MnAsSe₄ (C2/m), two-dimensional crystal, 1L | r2SCAN+rVV10 (remark: doubtful) | work function 5.67 eV
rock-salt ScAs (Fm-3m), (001) surface, 13.5 Å film | DFT (PBEsol) | work function 4.36 eV
TiW (Cmme), (010) surface plane, 4.5 Å thin film | DFT (PBEsol) | work function 4.66 eV
polonium (R3̄m), (101̄0) surface plane, 8.2 Å thin film | N12-SX | work function 4.18 eV